Computed values

At the HSE06-D3//r²SCAN+rVV10 level, trimethylaluminum on Si(100)(2×1) with each dimer atom capped by one Cl (coverage 0.85 per nm², reacted: split into AlC2H6Cl (with Cl from the surface, unbound) and CH3 (on Si), 1 Al-C bond opened) (remark: not checked against measurements; counts from the monomer, though the vapour can be largely dimers; other products may be lower) shows an energy of reactive adsorption from the gas phase, negative for exothermic adsorption of -1.46 eV.
According to rev-vdW-DF2//r²SCAN+rVV10, MeCHO adsorbed on dried amorphous SiO2, with strained, exposed Si and 1.4 free OH per nm² (coverage 0.69 per nm², reacted: its O on 1 Si, 1 of its C on 1 O, inserted into a surface bond, and in the surface 1 Si-O bond opened) (remark: the same calculation in r2SCAN+rVV10 missed its lab check; one small patch, and a learned potential made the glass; the surface is metastable, as it has a lower form; other products may be lower) has an energy of reactive adsorption from the gas phase, negative for exothermic adsorption of -2.14 eV.